DFT results

At the DFT-r2SCAN level, rhombohedral Ba2NdO6Sb (R-3) shows a ρ of 6.68 g/cm3.
At the DFT-r2SCAN level, cubic AgIrMgZn (F-43m) shows a ρ of 10.7 g/cm3.
According to DFT-r2SCAN, GeTa(PO4)3 (R3c) has a ρ of 3.98 g/cm3.
According to r2SCAN+rVV10, IrAt3 (C2/m) has a ρ of 9.63 g/cm3 and a formation energy with SOC of 0.122 eV per atom.
At the DFT-r2SCAN level, tetragonal SbTi2V (P42/mmc) shows a ρ of 6.57 g/cm3.
According to DFT-r2SCAN, Ba6Mn5OS15 (C2221) has a ρ of 4.36 g/cm3.
At the DFT-r2SCAN level, MgIrCuZn (F-43m) (remark: elastically unstable) shows a ρ of 10.4 g/cm3.
According to DFT-r2SCAN, CePdIn (P-62m) has a ρ of 8.54 g/cm3. Experiment gives it a density of 8.605 g/cm³ (Fe2P type).